First-principles data

Task: estimate the r²SCAN result for CaPd6Ga4 (space group P-6m2).
Answer: mean atoms-in-molecules (AIM) basin volume for Ca 13.6 Å³, mean atoms-in-molecules (AIM) basin volume for Pd 18.6 Å³ and mean atoms-in-molecules (AIM) basin volume for Ga 13.5 Å³

Q: What does r²SCAN give for AlZrMg (space group P6̄2m)?
A: The mean atoms-in-molecules (AIM) basin volume for Mg is 6.5 Å³, the mean atoms-in-molecules (AIM) basin volume for Zr is 21.5 Å³ and the mean atoms-in-molecules (AIM) basin volume for Al is 31.6 Å³.

Task: estimate the r²SCAN result for Pd₂NpGe₂ (space group I4/mmm).
Answer: mean atoms-in-molecules (AIM) basin volume for Np 21.8 Å³, mean atoms-in-molecules (AIM) basin volume for Pd 18.6 Å³ and mean atoms-in-molecules (AIM) basin volume for Ge 17.4 Å³

Task: estimate the r²SCAN result for 2H delafossite InAgO₂.
Answer: mean atoms-in-molecules (AIM) basin volume for Ag 21.3 Å³, mean atoms-in-molecules (AIM) basin volume for In 11.7 Å³ and mean atoms-in-molecules (AIM) basin volume for O 13.0 Å³

Task: estimate the r2SCAN+rVV10 result for Fr₃P₂Cl₉ (space group P3̄m1).
Answer: mean atoms-in-molecules (AIM) basin volume for Fr 39.7 Å³, mean atoms-in-molecules (AIM) basin volume for P 12.6 Å³ and mean atoms-in-molecules (AIM) basin volume for Cl 30.1 Å³

Q: What does r²SCAN give for AuAg₂MgY₄ (space group R3̄m)?
A: The mean atoms-in-molecules (AIM) basin volume for Y is 18.0 Å³, the mean atoms-in-molecules (AIM) basin volume for Mg is 17.5 Å³, the mean atoms-in-molecules (AIM) basin volume for Ag is 35.5 Å³ and the mean atoms-in-molecules (AIM) basin volume for Au is 34.9 Å³.

Q: What does r²SCAN give for AlCu₄La₂Si₃ (space group P4̄m2)?
A: The mean atoms-in-molecules (AIM) basin volume for La is 20.8 Å³, the mean atoms-in-molecules (AIM) basin volume for Cu is 16.3 Å³, the mean atoms-in-molecules (AIM) basin volume for Al is 10.4 Å³ and the mean atoms-in-molecules (AIM) basin volume for Si is 18.7 Å³.

Q: What does r²SCAN give for In₆Co₄Sr (space group Fmm2)?
A: The mean atoms-in-molecules (AIM) basin volume for Sr is 19.1 Å³, the mean atoms-in-molecules (AIM) basin volume for Co is 15.2 Å³ and the mean atoms-in-molecules (AIM) basin volume for In is 24.3 Å³.

Q: What does r2SCAN+rVV10 give for Rb2YCl5 (space group Pnma)?
A: The mean atoms-in-molecules (AIM) basin volume for Rb is 26.2 Å³, the mean atoms-in-molecules (AIM) basin volume for Y is 14.2 Å³ and the mean atoms-in-molecules (AIM) basin volume for Cl is 31.8 Å³.

Task: estimate the r²SCAN result for MoV₃Hf₂ (space group R3̄m).
Answer: mean atoms-in-molecules (AIM) basin volume for Hf 16.0 Å³, mean atoms-in-molecules (AIM) basin volume for V 15.0 Å³ and mean atoms-in-molecules (AIM) basin volume for Mo 22.4 Å³

Task: estimate the r²SCAN result for Sn₅AgSr₂ (space group I4mm).
Answer: mean atoms-in-molecules (AIM) basin volume for Sr 20.7 Å³, mean atoms-in-molecules (AIM) basin volume for Ag 29.6 Å³ and mean atoms-in-molecules (AIM) basin volume for Sn 33.5 Å³

Q: What does r2SCAN+rVV10 give for TlSbSeS (space group P1̄)?
A: The mean atoms-in-molecules (AIM) basin volume for Tl is 29.1 Å³, the mean atoms-in-molecules (AIM) basin volume for Sb is 24.9 Å³, the mean atoms-in-molecules (AIM) basin volume for Se is 31.0 Å³ and the mean atoms-in-molecules (AIM) basin volume for S is 27.8 Å³.

Task: estimate the r²SCAN result for Ni₂YLa₂B₂N₃ (space group I4/mmm).
Answer: mean atoms-in-molecules (AIM) basin volume for La 18.2 Å³, mean atoms-in-molecules (AIM) basin volume for Y 14.2 Å³, mean atoms-in-molecules (AIM) basin volume for Ni 12.1 Å³, mean atoms-in-molecules (AIM) basin volume for B 6.8 Å³ and mean atoms-in-molecules (AIM) basin volume for N 15.2 Å³

Q: What does r²SCAN give for Mn₃SiC (space group Cmcm)?
A: The mean atoms-in-molecules (AIM) basin volume for Mn is 10.1 Å³, the mean atoms-in-molecules (AIM) basin volume for Si is 14.8 Å³ and the mean atoms-in-molecules (AIM) basin volume for C is 9.4 Å³.

Task: estimate the r²SCAN result for Ca4LuO(BO3)3 (space group Cm).
Answer: mean atoms-in-molecules (AIM) basin volume for Ca 11.7 Å³, mean atoms-in-molecules (AIM) basin volume for Lu 12.4 Å³, mean atoms-in-molecules (AIM) basin volume for B 1.6 Å³ and mean atoms-in-molecules (AIM) basin volume for O 15.5 Å³

Q: What does r²SCAN give for PtMgO₃ (space group R3c)?
A: The mean atoms-in-molecules (AIM) basin volume for Mg is 4.5 Å³, the mean atoms-in-molecules (AIM) basin volume for Pt is 12.9 Å³ and the mean atoms-in-molecules (AIM) basin volume for O is 11.7 Å³.

Task: estimate the r²SCAN result for ZrPTe (space group Immm).
Answer: mean atoms-in-molecules (AIM) basin volume for Zr 14.0 Å³, mean atoms-in-molecules (AIM) basin volume for P 23.7 Å³ and mean atoms-in-molecules (AIM) basin volume for Te 32.4 Å³

Task: estimate the r²SCAN result for PtFeLa₂N (space group P4/mmm).
Answer: mean atoms-in-molecules (AIM) basin volume for La 20.9 Å³, mean atoms-in-molecules (AIM) basin volume for Fe 16.1 Å³, mean atoms-in-molecules (AIM) basin volume for Pt 30.7 Å³ and mean atoms-in-molecules (AIM) basin volume for N 12.5 Å³

Q: What does r²SCAN give for MoTiAs₄ (space group Cm)?
A: The mean atoms-in-molecules (AIM) basin volume for Ti is 9.9 Å³, the mean atoms-in-molecules (AIM) basin volume for Mo is 14.3 Å³ and the mean atoms-in-molecules (AIM) basin volume for As is 19.9 Å³.

Q: What does r2SCAN+rVV10 give for GeB₂F₈ (space group C2/m)?
A: The mean atoms-in-molecules (AIM) basin volume for Ge is 14.5 Å³, the mean atoms-in-molecules (AIM) basin volume for B is 1.0 Å³ and the mean atoms-in-molecules (AIM) basin volume for F is 12.9 Å³.

Q: What does r²SCAN give for BiScWO6 (space group P-31c)?
A: The mean atoms-in-molecules (AIM) basin volume for Bi is 17.8 Å³, the mean atoms-in-molecules (AIM) basin volume for Sc is 8.3 Å³, the mean atoms-in-molecules (AIM) basin volume for W is 8.6 Å³ and the mean atoms-in-molecules (AIM) basin volume for O is 14.1 Å³.

Task: estimate the r²SCAN result for InRh₅Sr₂B₂ (space group P4/mbm).
Answer: mean atoms-in-molecules (AIM) basin volume for Sr 15.0 Å³, mean atoms-in-molecules (AIM) basin volume for Rh 18.2 Å³, mean atoms-in-molecules (AIM) basin volume for In 18.5 Å³ and mean atoms-in-molecules (AIM) basin volume for B 7.9 Å³

Q: What does r²SCAN give for LaRhZn2 (space group Pmmn)?
A: The mean atoms-in-molecules (AIM) basin volume for La is 22.5 Å³, the mean atoms-in-molecules (AIM) basin volume for Rh is 22.7 Å³ and the mean atoms-in-molecules (AIM) basin volume for Zn is 16.1 Å³.

Q: What does r²SCAN give for TcTaSi (space group P6̄2m)?
A: The mean atoms-in-molecules (AIM) basin volume for Ta is 13.5 Å³, the mean atoms-in-molecules (AIM) basin volume for Tc is 16.5 Å³ and the mean atoms-in-molecules (AIM) basin volume for Si is 13.9 Å³.

Task: estimate the r²SCAN result for Rh₃Li (space group Imm2).
Answer: mean atoms-in-molecules (AIM) basin volume for Li 3.0 Å³ and mean atoms-in-molecules (AIM) basin volume for Rh 16.6 Å³

Q: What does r²SCAN give for NiRhCu (space group P21/m)?
A: The mean atoms-in-molecules (AIM) basin volume for Ni is 10.8 Å³, the mean atoms-in-molecules (AIM) basin volume for Rh is 14.4 Å³ and the mean atoms-in-molecules (AIM) basin volume for Cu is 11.2 Å³.

Task: estimate the r²SCAN result for AuV₂Ti (space group Ama2).
Answer: mean atoms-in-molecules (AIM) basin volume for Ti 10.8 Å³, mean atoms-in-molecules (AIM) basin volume for V 12.8 Å³ and mean atoms-in-molecules (AIM) basin volume for Au 24.4 Å³

Task: estimate the r²SCAN result for NiMg₈ (space group I4/mmm).
Answer: mean atoms-in-molecules (AIM) basin volume for Mg 13.9 Å³ and mean atoms-in-molecules (AIM) basin volume for Ni 62.2 Å³

Task: estimate the r²SCAN result for In₄Au₃AgBa₂ (space group P4̄m2).
Answer: mean atoms-in-molecules (AIM) basin volume for Ba 27.7 Å³, mean atoms-in-molecules (AIM) basin volume for Ag 24.6 Å³, mean atoms-in-molecules (AIM) basin volume for Au 30.1 Å³ and mean atoms-in-molecules (AIM) basin volume for In 23.4 Å³

Task: estimate the r²SCAN result for Ta4CoSi (space group P4/mcc).
Answer: mean atoms-in-molecules (AIM) basin volume for Ta 16.0 Å³, mean atoms-in-molecules (AIM) basin volume for Co 14.1 Å³ and mean atoms-in-molecules (AIM) basin volume for Si 16.8 Å³

Q: What does r2SCAN+rVV10 give for Ag₂KSbS₄ (space group I4̄2m)?
A: The mean atoms-in-molecules (AIM) basin volume for K is 20.3 Å³, the mean atoms-in-molecules (AIM) basin volume for Ag is 22.7 Å³, the mean atoms-in-molecules (AIM) basin volume for Sb is 18.2 Å³ and the mean atoms-in-molecules (AIM) basin volume for S is 28.2 Å³.

Task: estimate the r²SCAN result for FeMnScB₂ (space group I4̄m2).
Answer: mean atoms-in-molecules (AIM) basin volume for Sc 9.4 Å³, mean atoms-in-molecules (AIM) basin volume for Mn 10.7 Å³, mean atoms-in-molecules (AIM) basin volume for Fe 11.3 Å³ and mean atoms-in-molecules (AIM) basin volume for B 10.9 Å³